DFT results

## cubic gold dialuminide (AuAl₂) (Fm-3m), Mo diffusion via vacancies, occupying the Al lattice site, associated with a missing Al atom
PBEsol on r2SCAN geometries results
remark: not checked against measurements; activation energies built on it missed their lab check
energy of the highest solute–vacancy exchange transition state above the lowest-energy solute–vacancy pair: 2.42 eV

## wurtzite gallium mononitride (P6₃mc), As–Ca defect pair (As_N–Ca_Ga), charge +2, spin 1/2, about C1 symmetry, nucleus: As with 1 N at 1.88 Å and 2 Ga at 2.36 to 2.38 Å, part of the defect and with the most spin
HSE results
eQV_zz/h at the ⁷⁵As nucleus: -227 MHz
EFG asymmetry (V_xx − V_yy)/V_zz: 0.42
spin density integrated over the atom's Voronoi cell: 0.443 electrons
s-orbital spin population in the atom's PAW sphere: 0.009 electrons
l = 1 component of the spin population in the atom's PAW sphere: 0.254 electrons
atomic d spin population ρ_d (PAW sphere): 0.003 electrons

## ring fragment cyclo[CH(SiI)CHCHCHCH] on Ni/Si-terminated NiSi(010), axes b < a < c
RPBE//rev-vdW-DF2 results
remark: the same calculation in rev-vdW-DF2 missed its lab check
E_f (vs. HI(g), SiH₄(g), CH₄(g), H₂(g)): 4.84 eV

## B in a subsurface interstice of ferromagnetic Ni(111), 2.1 B atoms/nm², lowest-energy site within 2.15 Å below the surface
r2SCAN+rVV10 on rescaled rev-vdW-DF2 geometries results
remark: the same calculation in rev-vdW-DF2 missed its lab check on pure metals
E_abs(B) vs. BH₃(g) − 3/2 H₂(g) (exothermic if < 0): -0.73 eV
energy relative to adsorbed B: -0.33 eV

## the reaction Al(N(CH3)2)(C2H5)2* → Al(N(CH3)2)(C2H5)* + C2H5* on Al-terminated D023-ZrAl3(110)
r2SCAN+rVV10//rev-vdW-DF2 results
remark: this method puts whole depositions too far uphill
reaction energy at infinite separation of the adsorbed species: -0.08 eV

## the reactant complex of the gas-phase protolysis TaHCp2Cl2 + HCl → TaCp2Cl3 + H2, singlet
ωB97X-D3(BJ) results
r_Ta–H (bond cleaved in the reaction): 1.71 angstrom
bond order (Mayer) of the Ta–H bond broken on going from reactants to products: 0.83
r_H–Cl (bond cleaved in the reaction): 1.31 angstrom
bond order (Mayer) of the H–Cl bond broken on going from reactants to products: 0.88
Ta–Cl separation for the bond created by the reaction: 4.39 angstrom
Mayer bond order of the new Ta–Cl bond made by the reaction: 0.03

## clean NiAl(110) surface, ordered monolayer of the carboxylic acid C7H5F9O2 (R-COOH → RCOO* + ½ H2, R = 1H,1H,2H,2H-perfluorohexyl), Γ = 3.46 molecules nm⁻², 2/cell
rev-vdW-DF2 results
remark: this kind of calculation missed its lab check; such tilts were far too large
average chain tilt angle with respect to the surface normal: 40 °

## H/Ge(110) at a coverage of one H on every top-layer Ge atom, etch step (*Ge)(*GeH)2Ge(NH2) + HF(g) → (*Ge)(*GeH)GeF(NH2) + *GeH2 (HF breaking the Ge-Ge chain bond), simulation cell of 1.36 nm²
transition-state theory on rev-vdW-DF2//r2SCAN+rVV10 results
remark: r2SCAN+rVV10 missed its lab check on barriers
log₁₀[r(1 Torr, 25 °C)/s⁻¹] for reaction from the gas phase (r per free site): -22.8
log₁₀[r(1 Torr, 250 °C)/s⁻¹] for reaction from the gas phase (r per free site): -11.9
log₁₀[r(1 Torr, 600 °C)/s⁻¹] for reaction from the gas phase (r per free site): -6.0
log₁₀[k(25 °C)/s⁻¹] for reaction from the adsorbed complex: -22.1
log₁₀[k(250 °C)/s⁻¹] for reaction from the adsorbed complex: -7.2
log₁₀[k(600 °C)/s⁻¹] for reaction from the adsorbed complex: 0.8

## monoclinic zirconium(IV) oxide, Al–Ga defect pair (Al_Zr–Ga_Zr), charge -1, spin 1/2, about C1 symmetry, nucleus: Zr with 7 O at 2.03 to 2.29 Å, 2.23 Å from the atom with the most spin
DD-PBE0 on HSE06 geometries results
remark: this charge is never the stable one; the isotropic part is numerically unsure by about 3 MHz; the isotropic part lacks core polarization
isotropic component of the ⁹¹Zr hyperfine tensor: 7.11 MHz

## a-SiOCN containing 11 at.% H (Si₄₀O₄₀N₁₈C₁₀H₁₄ cell), reaction Si-O + H2S → Si-SH + H-O of one molecule with one Si-O bond, for one 1.63 Å Si–O bond chosen for its low-energy transition state, attacked Si coordinated by 4 O, leaving O by 2 Si, Si–O–Si angle 144°
PBE0-D3(BJ) on r2SCAN+rVV10 geometries results
remark: the glass is a bond-switching model
calculated E_LUMO − E_HOMO at Γ for the starting cell without the molecule: 6.46 eV
calculated reactant-state energy gap of the cell at the Gamma point (molecule alongside): 6.25 eV
calculated band gap E_g at Γ for the transition structure: 6.23 eV
calculated zone-center band gap of the reacted supercell: 6.27 eV

## Si₃H₈* on Si-terminated C54-TiSi₂(111) with 4.4 preadsorbed CH₃CH(CH₃)O* per nm², in-plane cell area 1.36 nm²
rev-vdW-DF2 results
remark: the surface itself rearranges; the layer rearranges into a lower form than its reference; an adsorbed state may be short-lived; it may split as it lands; the search may have missed a lower arrangement of the layer
longest Si-H bond length in the adsorbate: 1.50 angstrom
d(Si–Si) in the adsorbate: 2.35 angstrom

## sublimation 1/2 Zn2(C6H14O2PSe2)4(s) → ZnC12H28O4P2Se4(g) (C6H14O2PSe2 has SMILES CC(C)OP(=[Se])([Se-])OC(C)C), molecular crystal, sp. gr. C2/c, Z(primitive) = 2
r2SCAN-D4//rev-vdW-DF2 results
remark: the same calculation in rev-vdW-DF2 missed its lab check on differences between like compounds
vibrationless sublimation energy Δ_subE at 0 K: 134.6 kJ/mol
ΔH_sub(298 K) estimated as ΔE_static − 2RT: 129.6 kJ/mol

## InSb (space group F-43m) doped with 4.5×10²⁰ cm⁻³ Sn occupying 3.12% of the Sb sublattice, without spin-orbit coupling, r2SCAN+rVV10 cell size and shape kept as before doping, periodically spaced neutral dopants
r²SCAN results
remark: the same calculation in HSE06 missed its lab check
shift of the absorption edge to higher energy: 0.372 eV
hole optical effective mass: 0.372 m_e
Drude plasma frequency: 1.29 eV

## bare W(110), O atom (in C4O4W; bonded to C, and to W of the surface) of the adsorbed product of the step W(CO)5* → W(CO)4* + CO* (earlier: W(CO)6 dissociates at its bond to CO), coverage 0.88 per nm²
r2SCAN ΔSCF on r2SCAN+rVV10 geometries results
remark: its lab check passed, but had no case like this; the product may have lower forms
O 1s core-level binding energy (CLBE, Fermi-level reference, aligned to one measured peak): 530.70 eV

## the reaction PF3* → PF2* + F* on Si-terminated Mo5Si3(110)
RPBE//rev-vdW-DF2 results
remark: not checked against measurements
reaction energy at infinite separation of the adsorbed species: -1.06 eV

## α-AlF₃(01-12) (CN = 5 site), reaction Al(acnac)* + F* + Hacnac(g) → Al(acnac)2* + HF(g) (acnac = 4-iminopent-2-en-2-olate) at a top Al atom (originally bonded to 5 F), surface area of 1.92 nm² per cell
rev-vdW-DF2//r2SCAN+rVV10 results
remark: not checked against measurements; a state may be metastable
energy of reaction for ligand uptake: 0.51 eV